Calculations on the reaction O-H* + SiH(NMe2)3 → O-Si(NMe2)3* + H2 (SiH(NMe2)3 = tris(dimethylamino)silane) on methyl-terminated amorphous SiO2 with residual OH (2.8 Si-CH3 and 1.4 OH per nm²), a model of SiOCH (cell footprint 1.45 nm², gas pressure set to 10 Pa) with transition-state theory on r2SCAN+rVV10 (remark: this method missed its lab check on sticking probabilities; one patch of a glass that a learned potential made; the slab may have a lower form; with estimated vibrations) yield a log10 of the site-normalized net reaction rate in s⁻¹ at 150 °C, with competing channels neglected of -14.3, a log10 of the site-normalized net reaction rate in s⁻¹ at 250 °C, with competing channels neglected of -12.2, a log10 of the site-normalized net reaction rate in s⁻¹ at 350 °C, with competing channels neglected of -10.7 and a log10 of the site-normalized net reaction rate in s⁻¹ at 450 °C, with competing channels neglected of -9.7.